Simulation summary

LC-ωPBE-D3(BJ)/SMD//B3LYP-D4 predicts that the bond-cleaving attack of HF, accompanied by AcOH, on the Si–N bond of the Si3N4 cluster model SiF3-N(SiH3)2 in water (3 extra explicit H2O, [preassociated etchant] = 1 M, associative mechanism) (remark: this method missed its lab check; the change with temperature is unreliable; ωB97M-V's Si-N barriers are far below those from measured etch rates) has a common logarithm of the transition-state theory (TST) rate per bond per second with 1 molar pre-associated etchant at 80 °C of 6.9.
optB88-vdW//rev-vdW-DF2 gives COOH* → CO2* + H* on Al/Rh-terminated RhAl(110) (remark: the same calculation in rev-vdW-DF2 missed its lab check) an activation energy from the adsorbed reactant of 1.09 eV.
rev-vdW-DF2 gives PF(ads) on Ru(0001) a shortest P-Ru distance (adsorbate P, surface Ru) of 2.27 Å and a d_F–P of the adsorbed species of 1.60 Å.
RPBE//rev-vdW-DF2 gives the reaction CH3C(CH2)CH2* → tmm* + H* on Al-terminated θ-CuAl2(001) (tmm: trimethylenemethane) (remark: not checked against measurements) a surface reaction energy ΔE, each adsorbate in its own cell of -0.19 eV.